CsCl-type LaMg by r2SCAN → density ρ 4.29 g/cm³, formation energy ΔEcp relative to the most competing phases -11 meV per atom, density of states at the Fermi level 1.05 per eV per atom